With rev-vdW-DF2//r²SCAN+rVV10, we obtain for the removal of one surface atom as Ni(g) on initially bare NiSi(010), in the setting Pnma, whose b is the shortest axis, after adsorbing 7.1 N per nm² (1.13 nm² cell) (remark: not checked against measurements; a rebuilt layer, which a real surface needn't reach; an upper bound; the starting surface has a lower form) a ΔE_rem (minimum over sites found, any ligands supplied by the surface) of 6.44 eV.
Calculations on Ti(CH3)Cl3* + SiI3* → Ti(CH3)Cl2* + SiClI3* over Si/Ti-terminated C54 TiSi2(131), with the axes ordered a < b < c with harmonic transition-state theory on optB88-vdW//rev-vdW-DF2 (remark: the same calculation in rev-vdW-DF2 missed its lab check on barriers; the barrier may be far too high, as the top wasn't joined to the reactant; no saddle, as the path falls straight to the products; a reactant or product has no intact minimum) yield a log10 of the site-normalized forward rate constant in s⁻¹ at unit coverages, 200 °C of -6.0, a log10 of the site-normalized forward rate constant in s⁻¹ at unit coverages, 300 °C of -2.7 and a log10 of the site-normalized forward rate constant in s⁻¹ at unit coverages, 400 °C of -0.3.
With optB88-vdW on rev-vdW-DF2 geometries, we obtain for an ordered monolayer of the amine C18H39N (R-NH2 → RNH2*, R = octadecyl) on unmodified RuAl (110) surface (molecules packed at 3.19 per nm², 2 to a cell) (remark: not checked against measurements; r2SCAN+rVV10's magnetism here may be an artefact; noisy by about 0.05 eV) a work function of the surface without the monolayer of 4.92 eV.
With ωB97M-V/C-PCM//B3LYP-D4, we obtain for the Si–N bond-breaking reaction of Si(NH2)(OH)2-NH2 (a cluster representing silicon nitride) with HF and HCl in water (3 more H2O in the explicit shell, preassociated etchant at 1 mol/L, a further (second) alternative to the lowest route, associative) (remark: this method missed its lab check; ωB97M-V's Si-N barriers are far below those from measured etch rates) a Gibbs free energy barrier at 25 °C (largest rise from the reactants or any preceding minimum) of 47.2 kJ/mol.
Calculations on a free-standing (112) film of 8 cation layers cut from tetragonal (P42/nmc) HfO2 (indexed on a 3.6 × 3.6 × 5.2 Å cell, with 2 × (O replaced by 2 F) on each face per 36 Å² cell) with PBEsol on r²SCAN+rVV10 geometries (remark: not checked against measurements; the bare film is only metastable; it may have no barrier to the lower form; only metastable) yield a ΔE_rxn per O exchanged for 2 F (clean-slab reference, HF consumed, H2O formed, negative if favored) of -2.563 eV.
With HSE06, we obtain for the boron–scandium complex (BMg–ScMg) in rocksalt MgO (charge -1, spin 1/2, about Cs symmetry, nucleus: Mg with 6 O at 2.05 to 2.12 Å, 3.31 Å from the atom with the most spin) (remark: the isotropic part lacks core polarization) a principal value of A(²⁵Mg) with the lowest magnitude of -3.50 MHz, a ²⁵Mg A-tensor eigenvalue ranked second by absolute value of -3.51 MHz and a ²⁵Mg HFC principal component Aii (largest in magnitude) of -4.37 MHz.
Calculations on polar orthorhombic (Pca21) HfO2 with Sc on 12.5% of the cation sites and Mo on 6.25% of the cation sites (σ = 0, Hf26Sc4Mo2O64 SQS (one configuration), homogeneous P reversal through Pbcm, O anions traversing the metal planes) with r2SCAN (remark: not checked against measurements) yield a ΔEsw (switching barrier) of 187.0 meV per formula unit, a total energy change on polarization reversal with the dopant configuration frozen of 0.3 meV per formula unit and a half of the polarisation reversal 2P_s along the c-axis of 73.6 μC/cm².
Calculations on interstitial silver near the interface between amorphous Al2O3 and the underlying amorphous InGaZn4O7 (0.1 Å from interface 1 on the a-InGaZn4O7 side, q = +3: 4 O neighbours, q = +1: 4 O + 1 Zn neighbours) with HSE06 (remark: one site in one model; its depth differs with its charge; this method missed its lab check) yield an isotropic HFCC (107Ag) of the atom with the largest spin population, charge state +2 of 146.8 MHz.
Calculations on a Zr atom (bonded to 7 O at 1.99 to 2.71 Å; 6.9 Å from the defect's centre; 1.3 Å into the orthorhombic Hf0.5Zr0.5O2 from the interface) at interstitial H (charge +1; 1.0 Å into the amorphous SiO2 from the interface) in a stack of orthorhombic Hf0.5Zr0.5O2(100) slab supported on non-crystalline SiO2 with HSE06 (remark: one small model of the interface; the alloy is an ordered stand-in) yield a net charge on Zr from ground-state IAO population analysis of 1.65 e.
Calculations on the product complex of the gas-phase ligand exchange Ir(CH2CHCH2)(CO)3 + SiH3N(CH3)2 → Ir(N(CH3)2)(CO)3 + SiH3CH2CHCH2 (singlet) with ωB97X-D3(BJ) yield a silicon–carbon distance for the bond that the reaction forms of 1.89 Å and a MBO of the Si–C bond that forms in the reaction of 1.02.
With HSE06, we obtain for the hydrogen–oxygen complex (H_i–O_i) in cubic Y2O3 (charge 0, spin 1/2, about C1 symmetry, nucleus: H with 1 O at 0.98 Å and 3 Y at 2.38 to 2.70 Å, part of the defect, 4.68 Å from the atom with the most spin) (remark: this charge is never the stable one) a ¹H isotropic hyperfine coupling constant of 0.00 MHz, a ¹H anisotropic hyperfine constant b (A∥ = a + 2b) of 0.62 MHz and a net unpaired spin inside the atomic Voronoi polyhedron of 0.000 electrons.
With BEEF-vdW on rev-vdW-DF2 geometries, we obtain for an ordered monolayer of the carboxylic acid C5H10O2 (R-COOH → RCOO* + ½ H2, R = butyl) on Ti(0001) (clean surface) (molecules packed at 3.85 per nm², 2 to a cell) (remark: not checked against measurements; r2SCAN+rVV10's magnetism here may be an artefact) a work function of the surface without the monolayer of 4.53 eV.
Calculations on an O atom (bonded to 2 Ga and 1 Zn at 1.84 to 1.96 Å) in amorphous Ga-Zn-O with Ga:Zn = 2:1 (quenched structure 4, no defects) with r2SCAN (remark: such values missed their lab check; a learned potential made the glass) yield an electric quadrupole coupling constant C_Q of the O-17 nucleus of 6.25 MHz and a quadrupole asymmetry parameter η of 0.33.
With r²SCAN+rVV10, we obtain for an O atom (bonded to C, and to Al of the surface) of intact adsorbed COS on bare, unpassivated (0001) surface of the α polymorph of Al2O3 (adsorbed at a surface density of 0.73 × 10¹⁴ per cm²) a length of the O–C bond of 1.24 Å, an O–Al bond length to the surface of 1.95 Å and a vertical offset Δz from the highest non-H atom of the pre-adsorption surface of 1.8 Å.
With rev-vdW-DF2//r²SCAN+rVV10, we obtain for the ligand transfer O* + TiF4 → O-TiF3* + F*, which hands F to a top Ga atom (originally bonded to 3 O) on unmodified β-Ga2O3(010) surface (lateral cell area of 1.37 nm²) (remark: not checked against measurements; includes a rearrangement of the surface; other bonds change too; the surface is metastable, as it has a lower form) a ΔE_rxn (separated reactants → product, most favourable site found) of -3.23 eV.
With rev-vdW-DF2, we obtain for the reaction Rh(acac)(cod)* → Rh(cyclo[CCH2CH2CHCHCH2CH2CH])(acac)* + H* on Rh(211) precovered with 11.2 H per nm² (1.78 nm² cell, acac: acetylacetonate, cod: 1,5-cyclooctadiene) a C-H separation at the saddle point for the dissociating bond of 1.43 Å, a modulus of the imaginary harmonic frequency of the transition structure on a rigid slab of 663 cm^-1, a transition-state net Bader charge of the adsorbate of -0.05 e and an E_ZPE(TS) − E_ZPE(IS) of -0.07 eV.
With rev-vdW-DF2, we obtain for the band of the O-H stretch of hydrogen-bonded OH bonded to Si (one mode per cell) at the reacting site after the step O-SiH2(NEt2)* + H2O → O-SiH2(OH)* + HNEt2 (earlier: SiH2(NEt2)2 binds at O-H and loses NEt2 as HNEt2) on amorphous InGaZnO4 with 6.9 OH/nm² (lateral cell size 1.2 nm²) (remark: not checked against measurements; one small patch, and a learned potential made the glass; the product may have lower forms) an integrated IR absorption intensity per cell, polarised along the surface normal of 24 km/mol.
With HSE06-D3(BJ)//r²SCAN+rVV10, we obtain for the etch step (*N)2Si(OH)2 + H2O(g) → (*N)Si(OH)3 + *NH (H2O breaking the Si-N back bond, with a neighbouring group of the surface as the proton's relay; once the site has reacted with 1 H2O) on amorphous Si3N4 surface terminated with 4.3 NH2 and 4.3 NH per nm² (site: Si, initial bonds: O 1.65 Å, O 1.66 Å, N 1.74 Å, N 1.74 Å, bond broken: 1.74 Å, cell area: 1.16 nm²) (remark: not checked against measurements; one patch of a glass that a learned potential made; one site of one small amorphous model; the surface is metastable, as it has a lower form) a reactant adsorption energy (negative if bound) of -0.70 eV and a ΔE_rxn (separated reactants → product, best site found) of -1.38 eV.
With LAK on r²SCAN geometries, we obtain for a Ga atom (bonded to 4 O; 3.99 Å from the defect) at interstitial H (charge -1; as a hydroxyl; nearest metals Zn at 2.4 Å, Zn at 2.4 Å, Zn at 2.5 Å, Zn at 2.8 Å and In at 2.9 Å) in amorphous In-Ga-Zn oxide (In:Ga:Zn = 1:1:2) (remark: such values missed their lab check; a learned potential made the glass; it may ionize in a larger cell; metals trap two of the electrons, and in HSE06 such forms are almost never as stable as charge +1; includes a lasting rearrangement of the glass) a ⁷¹Ga quadrupole coupling C_Q (eQV_zz/h) of -11.3 MHz.
Calculations on the second transition state in the aqueous cleavage of the Si-N bond of Si(CH3)(OH)2-NHSiH3 (a cluster model of SiCN) by two HF (3 further explicit waters, etchant at 1 mol/L, its parts already together, associative path; at this point: Si-N breaks) with B3LYP-D4/C-PCM yield a length of the Si–N bond to the leaving group of 2.518 Å and a magnitude of the imaginary frequency ν‡ of 90 cm^-1.
With B3LYP-D4/C-PCM, we obtain for the initial intermediate of aqueous F⁻ cleavage of the Ti-O bond in Ti(OH)F2-OTi(OH)3, a cluster model for TiO2 (3 further explicit waters, etchant at 1 mol/L, a path on which the metal first binds the new group; at this point: with the bond whole and a new group other than water on the metal) a length of the Ti–O bond to the leaving group of 1.748 Å.
With PBE0-D3(BJ)/SMD//B3LYP-D4, we obtain for the aqueous cleavage of the Ge-Ge bond of Ge(OH)2-Ge on an edge of a ten-atom cage cut from germanium and capped with H, as on a (100) face (a cluster model of germanium) by OH⁻ (associative attack at 1 molar etchant, with 3 more water molecules included explicitly) (remark: this method missed its lab check) a ΔG(separated reactants → product complex) at 25 °C of 26.2 kJ/mol.
With HSE06 on r²SCAN+rVV10 geometries, we obtain for a parallel bilayer of WSi2N4 in AbBcBbA BcCaCcB stacking (under a vertical pressure of 2 GPa, sites lettered from the bottom, anions in capitals) (remark: not checked against measurements) an average electrostatic potential at the top-layer atoms relative to the bottom-layer atoms of 183.5 mV.
With RPBE on rescaled PBEsol geometries, we obtain for adsorbed atomic Cl on the (110) surface of NiAl [Pm-3m] (unreconstructed, with the step along [1-11], on the vicinal (5 4 -1) surface with terraces 10.5 Å wide, one Cl per 9.9 Å of step) (remark: the same calculation in r2SCAN+rVV10 missed its lab check) a step-edge binding energy Eb (most favourable terrace site to most favourable step site, positive for attraction to the step) of 0.73 eV, a change in step formation energy per unit length when Cl moves from a terrace site to a step site of -72 meV/Å, a log₁₀(θ_step/θ_terrace) for the most favorable step and terrace sites in the dilute Boltzmann limit at 25 °C of 12.4, a log₁₀(θ_step/θ_terrace) for the most favorable step and terrace sites in the dilute Boltzmann limit at 200 °C of 7.8 and a log₁₀(θ_step/θ_terrace) for the most favorable step and terrace sites in the dilute Boltzmann limit at 400 °C of 5.5.